{"compound": "gaseous PH2Br", "system": "name: bromophosphine", "method": "ωB97X-D3(BJ)", "P-H distance (center to ligand) [Å]": 1.415, "P-Br distance [Å]": 2.224, "Br-P-H angle [degrees]": 96, "H-P-H angle [degrees]": 93}
{"compound": "gaseous PH2Cl⁻", "system": "doublet, anion of: chlorophosphine", "method": "ωB97X-D3(BJ)", "P-H distance (center to ligand) [Å]": 1.417, "P-Cl distance [Å]": 2.845, "smallest Cl-P-H angle [degrees]": 83, "largest Cl-P-H angle [degrees]": 84, "H-P-H angle [degrees]": 93}
{"compound": "gaseous PHCl⁻", "system": "singlet, anion of: chlorohydridophosphorus", "method": "ωB97X-D3(BJ)", "P-H distance [Å]": 1.426, "P-Cl distance [Å]": 2.179, "Cl-P-H angle [degrees]": 93}
{"compound": "gaseous PH2(NH2)", "system": "name: aminophosphine", "method": "ωB97X-D3(BJ)", "P-H distance (center to ligand) [Å]": 1.424, "P-N distance [Å]": 1.704, "H-P-H angle [degrees]": 93, "smallest H-P-N angle [degrees]": 99, "largest H-P-N angle [degrees]": 103}
{"compound": "gaseous PH3", "system": "name: phosphine", "method": "ωB97X-D3(BJ)", "P-H distance (center to ligand) [Å]": 1.416, "H-P-H angle [degrees]": 94}
{"compound": "gaseous PH2(NHtBu)⁺", "system": "doublet, cation of: (tert-butylamino)phosphine", "method": "ωB97X-D3(BJ)", "P-H distance (center to ligand) [Å]": 1.409, "P-N distance [Å]": 1.644, "H-P-H angle [degrees]": 106, "smallest H-P-N angle [degrees]": 103, "largest H-P-N angle [degrees]": 106}
{"compound": "gaseous PH2Me", "method": "PBE0-D3(BJ)", "P-H distance (centre to ligand) [Å]": 1.420, "P-C distance (centre to ligand) [Å]": 1.850, "intrinsic atomic orbital charge on the central P [e]": 0.17, "Bader charge on the central P [e]": 1.50}
{"compound": "gaseous PHBr2", "system": "name: dibromophosphine", "method": "ωB97X-D3(BJ)", "P-H distance [Å]": 1.413, "P-Br distance (center to ligand) [Å]": 2.211, "Br-P-Br angle [degrees]": 102, "Br-P-H angle [degrees]": 95}